Computed values

At the DFT-PBE level, PbFCl-type BaFCl (+1% uniaxial strain along [110], other dimensions held) shows an average nearest-neighbor distance of 2.875 Å, a shortest Ba–neighbor distance in the first coordination shell of 2.685 Å and a longest Ba–X distance (X = first-shell neighbor) of 2.685 Å.

According to DFT-PBEsol, ordered Sc0.4In0.2Al0.4N (space group R-3m) (+2% uniaxial strain along [0001], other dimensions held) has an average nearest-neighbor distance of 2.171 Å, a shortest Sc–neighbor distance in the first coordination shell of 2.203 Å and a longest Sc–X distance (X = first-shell neighbor) of 2.229 Å.